Q: What does harmonic transition-state theory on RPBE//rev-vdW-DF2 give for SiH$_{2}$I$_{2}$(ads) → SiHI$_{2}$(ads) + H(ads) on Mo$_{3}$Si(110) (Si termination, Cl precoverage 8.9 nm⁻²) (surface cell area 1.35 nm²) (remark: it may split as it lands; the barrier may be too high, as the path starts above the reactants' lowest state; the surface itself rearranges; the layer rearranges into a higher form than its reference, and a lower one may exist; the reactant is unbound in this method, so this means little)?
A: The log10 k$_{f}$(200 °C) in s⁻¹ is -28.9, the log10 k$_{f}$(300 °C) in s⁻¹ is -21.8 and the log10 k$_{f}$(400 °C) in s⁻¹ is -16.8.

Task: estimate the PBEsol on r2SCAN+rVV10 geometries result for an unsupported ultrathin film of alpha-phase Al$_{2}$O$_{3}$ (corundum, R-3c) consisting of 8 cation layers parallel to (01-12) (indexed on a 4.8 × 4.8 × 13.0 Å cell, 2×2 cell, bare, 2 Mg for Al and 1 O vacancy per 97 Å² cell, dopants in the second cation layer) (remark: the same calculation in r2SCAN+rVV10 missed its lab check; includes a move of the O vacancy to the surface).
Answer: segregation energy relative to the film midplane, with E$_{seg}$ < 0 meaning segregation is favourable -0.865 eV per Mg

Task: estimate the r2SCAN result for an interfacial Si dangling bond (O₂Si back-bonds) at the Si(001)/SiO$_{2}$ interface, structural model 2 (0.9 Å into the amorphous SiO2 from interface 1, total charge +1, reaction: Si-H → bare Si + H on a nearby anion) (remark: one path at one site in one model; only H's modes are counted; the same calculation in HSE06 missed its lab check).
Answer: change in forward barrier height due to zero-point energy, for hydrogen -0.104 eV, ZPE(TS) − ZPE(initial state), D isotope -0.073 eV, zero-point vibrational energy correction to the reverse activation barrier, ordinary hydrogen (¹H) -0.146 eV, zero-point contribution to the barrier of the back reaction with deuterium -0.103 eV, zero-point energy contribution to ΔE of reaction, with hydrogen 0.042 eV and reaction ZPE change, products minus reactants, with D 0.030 eV

Q: What does r2SCAN give for the recoil ejection of Cl from the surface of initially bare α-Al2O3(0001), then modified (added HCl: 0.7 per nm²) (outward normal impulse on an outermost chlorine atom bound to 1 surface aluminum atom, 1.37 nm² simulation cell at 0 K) (remark: not checked against measurements)?
A: The rigid dissociation energy for loss of neutral Cl (no atoms relaxed) is 5.57 eV.

Q: What does r2SCAN+rVV10 give for polar o-Hf$_{0.5}$Zr$_{0.5}$O$_{2}$ with 6.25% of the cations replaced by Er and 1.56% of the O sites left vacant as compensation (Hf$_{15}$Zr$_{15}$Er$_{2}$O$_{63}$ SQS (one configuration), (001) film strained biaxially by 0%, collective polarization reversal, o-t-o path) (remark: 4f levels left out)?
A: The transition-state volume per cation is 33.85 Å^3 and the theoretical bandgap energy (at the transition state) is 4.2 eV.

Task: estimate the r2SCAN result for the Ta–Sr complex (Ta$_\text{Hf}$–Sr$_\text{Hf}$) in baddeleyite-type HfO$_{2}$ (charge state -1) (remark: such values missed their lab check, which had only other elements).
Answer: initial-state Hf 4f core-level binding energy shift relative to the pristine crystal for an atom 3.7 Å from the defect center -0.43 eV, Hf 4f BE shift vs. the defect-free crystal in the initial-state approximation (single atom 4.5 Å from the defect centre, 3rd highest in value of 3 environments at this distance) -0.37 eV, initial-state Hf 4f core-level binding energy shift relative to the pristine crystal for an atom 4.5 Å from the defect center (2nd highest value among 3 inequivalent site types at that distance) -0.23 eV and Hf 4f binding energy shift from the defect-free crystal in the initial-state approximation, for one atom 4.5 Å from the defect centre (highest value of 3 site types at this distance) -0.07 eV

Q: What does PBEsol give for randomly distributed Al_Si substitutional defects in nickel silicide (NiSi) in Pnma, #62 (12.0 defects per 100 lattice sites, i.e. 24% of the Si sublattice) (remark: a cell changed shape, which a film might not allow)?
A: The typical spacing from one aluminum atom to the closest other aluminum atom is 3.08 Å, the typical distance d(Al–Si) to the closest Si atom is 2.66 Å, the typical distance d(Al–Ni) to the closest Ni atom is 2.36 Å, the typical spacing from one silicon atom to the closest other silicon atom is 2.63 Å, the typical distance d(Si–Ni) to the closest Ni atom is 2.26 Å and the typical spacing from one nickel atom to the closest other nickel atom is 2.62 Å.

Task: estimate the HSE06 result for carbon on oxygen's site in a stack of monoclinic HfO$_{2}$(001) sandwiched between Ti$_{3}$AlC(001) electrodes (site in the monoclinic-phase HfO$_{2}$ film with 3 Hf bonds, 9.2 Å from the electrode's outermost plane at interface 1, 7.5×10¹³ cm⁻²) (remark: one site in one model; run without spin).
Answer: charge state adopted at the electrode's Fermi energy -2 e, defect-to-electrode electron transfer (Bader charge analysis) -0.26, shortest bond length of the C atom, to Hf 2.090 Å and Bader charge of the C atom -1.98 e

Q: What does HSE06 give for the B–B complex (B$_\text{N}$–B$_\text{N}$) in h-BN (at the measured lattice, charge +1, spin 1/2, about Cs symmetry, nucleus: N with 3 B at 1.40 to 1.42 Å, 2.51 Å from the atom with the most spin)?
A: The smallest-magnitude principal value of the ¹⁴N hyperfine tensor is -1.53 MHz, the ¹⁴N HFC principal value A$_{ii}$ (second largest in magnitude) is -1.81 MHz, the ¹⁴N HFC tensor principal value of greatest magnitude is 11.6 MHz and the core spin-polarisation contribution to the ¹⁴N Fermi contact term is -4.44 MHz.

Q: What does rev-vdW-DF2 give for a single Ni adatom on α-cristobalite SiO2(101) with 2.4 OSiMe3 and 2.4 OH per nm² (no chemical reaction with the support) (remark: the same calculation in r2SCAN+rVV10 missed its lab check; may include a change of the surface itself; an atom lies within the surface; rests on an intact structure that is metastable against reacting with the surface; the program warned about an electronic state)?
A: The energy released on adsorbing a free atom from vacuum (positive if exothermic) is 1.78 eV.

Q: What does rev-vdW-DF2 give for SiHCl$_{2}$/TaSi$_{2}$(10-12) (Si termination, CH$_{3}$O precoverage 7.9 nm⁻²) (surface cell area 1.53 nm²) (remark: the surface itself rearranges; the layer rearranges into a lower form than its reference; the layer has a lower arrangement that the search missed; the search may have missed a lower arrangement of the layer; may include a further rebuilding of the surface)?
A: The Bader net charge Q$_{ads}$ is -0.79 e, the change in work function due to adsorption is 0.19 eV and the largest harmonic frequency of the adsorbed species is 1712 cm^-1.

Q: What does r2SCAN give for a Ga atom (bonded to 5 O; 3.62 Å from the defect) at interstitial H (charge -1; as H on metal; nearest metals Ga at 1.7 Å, Ga at 1.8 Å, Ga at 2.6 Å, Ga at 2.9 Å and Ga at 3.2 Å) in amorphous Ga$_{2}$O$_{3}$ (remark: such values missed their lab check; a learned potential made the glass; usually not the lowest form at this charge)?
A: The nuclear quadrupole coupling constant C_Q of ⁷¹Ga is 19.8 MHz and the EFG asymmetry parameter η is 0.63.

Task: estimate the HSE06 on r2SCAN geometries result for an O atom (bonded to 3 Ga and 1 Zn; 3.34 Å from the defect) at an O vacancy holding one H (charge +1; as H on metal; the missing O was bonded to 3 Ga; nearest metals Ga at 1.8 Å, Ga at 1.8 Å, Ga at 2.0 Å, Zn at 2.9 Å and Ga at 3.0 Å) in gallium zinc oxide (amorphous, 5 Ga per 1 Zn) (remark: such values missed their lab check; a learned potential made the glass).
Answer: ¹⁷O QCC (C_Q) 2.69 MHz

Task: estimate the LAK on r2SCAN geometries result for an O atom (bonded to 2 In and 2 Ga; 3.29 Å from the defect) at interstitial H (charge -1; as a hydroxyl; nearest metals Ga at 2.4 Å, In at 2.6 Å, Ga at 2.7 Å, Ga at 2.8 Å and Ga at 3.1 Å) in indium gallium oxide (amorphous, 1 In per 2 Ga) (remark: such values missed their lab check; a learned potential made the glass; metals trap two of the electrons, and in HSE06 such forms are almost never as stable as charge +1; includes a lasting rearrangement of the glass).
Answer: ¹⁷O QCC (C_Q) -3.33 MHz

Task: estimate the PBEsol result for a Co adatom on Nb(100) (remark: the same calculation in r2SCAN+rVV10 missed its lab check on metal adatoms).
Answer: adsorption energy relative to the free atom (negative = bound) -5.994 eV

Q: What does PBEsol on HSE06 geometries give for the C–B complex (C$_\text{N}$–B$_\text{Al}$) in wurtzite AlN in P6$_{3}$mc, #186 (defect charge 0, electron spin 1/2, point symmetry ~C1)?
A: The net spin magnetization summed over all Al sites is 0.15 electrons, the net spin magnetization summed over all B sites is 0.00 electrons, the net spin magnetization summed over all C sites is 0.55 electrons and the net spin magnetization summed over all N sites is 0.31 electrons.

Task: estimate the rev-vdW-DF2 result for solid Pt(C8H11O2)2 (C8H11O2 has SMILES CC(=O)C1=C([O-])CCCC1) (molecular crystal, space group Pbca, 4 formula units per primitive cell, hypothetical packing copied from the Pd analogue).
Answer: ⟨Pt–O⟩ 1.987 Å, shortest H···H contact between neighboring molecules 1.98 Å, minimum intermolecular O–H distance 2.49 Å, minimum intermolecular C–H distance 2.94 Å and minimum intermolecular Pt–C distance 3.73 Å

Task: estimate the r2SCAN result for 3C-SiC (space group F-43m) doped with 3.0×10²¹ cm⁻³ Mg occupying 6.25% of the C sites (ordered doping, neutral 3m-symmetry centers, lattice parameters constrained to undoped r2SCAN values, excluding spin-orbit coupling) (remark: not checked against measurements; another form is close in energy, and other methods may prefer it; other states lie between the host-like edges).
Answer: theoretical shift in bandgap energy from the undoped to the doped crystal (host-like band edges) 0.199 eV

Task: estimate the rev-vdW-DF2 result for the reaction Al(CH3)3Cl* + NiCl* → Al(CH3)2Cl* + Ni(CH3)Cl* on Ni(111) (remark: this method puts whole depositions too far uphill; a bond is so stretched that an adsorbate may be little more than its pieces; a pose with a barely broken bond is lower).
Answer: reaction energy E$_{rxn}$, non-interacting separate adsorbates -0.47 eV

Task: estimate the HSE06 on r2SCAN geometries result for an In atom (bonded to 5 O at 2.05 to 2.24 Å) in In-Ga-Zn oxide (amorphous, 10:1:1 metal atomic ratio) (no defects, quench #6) (remark: such values missed their lab check, which had only other elements; a learned potential made the glass).
Answer: ¹¹⁵In NMR quadrupolar coupling parameter C_Q -141 MHz

Q: What does a collision-limit estimate on ωB97M-V//PBE0-D3(BJ) give for the gas-phase reaction TaCl3(NMe2)2 → TaCl3(NMe2) + NMe2 (remark: not checked against measurements)?
A: The log10 k$_{∞}$ (s⁻¹), upper bound, 400 °C is -2.6.

Task: estimate the r2SCAN+rVV10 on rev-vdW-DF2 geometries result for an ordered monolayer of the thiol C12H23F3S (R-SH → RS* + H*, R = 12,12,12-trifluorododecyl, H* on a surface anion) on uncoated wurtzite-phase ZnO (10-10) (remark: not checked against measurements; a small difference, which magnifies errors).
Answer: differential reaction energy per molecule from 2.39 to 2.98 molecules/nm² (negative = favorable) -3.5 eV and differential reaction energy per molecule from 2.98 to 3.98 molecules/nm² (negative = favorable) -2.8 eV

Task: estimate the LDA result for Sr$_{4}$Hf$_{3}$O$_{10}$ in the Ruddlesden-Popper structure ((001) epilayer, in-plane strain 0%, space group P21/c, Ruddlesden-Popper prototype axes a ≤ b, monodomain, strain clamped, T = 0 K) (remark: not checked against measurements; the Ruddlesden-Popper cell can't hold tilts that may lower it).
Answer: smallest eigenvalue of the static dielectric tensor 19.2, second-largest eigenvalue of the total (electronic + ionic) dielectric tensor 24.2 and max. principal static k-value 30.0

Q: What does r2SCAN give for Be on Ga's site next to interstitial Be in wurtzite GaN in P63mc (charge +1, Cs symmetry, local vibrational mode: the 2nd highest of 10)?
A: The vibrational frequency in the harmonic approximation is 812 cm^-1 and the harmonic wavenumber after ¹⁴N → ¹⁵N isotope substitution at an N site 1.68 Å from the defect Be atom is 803 cm^-1.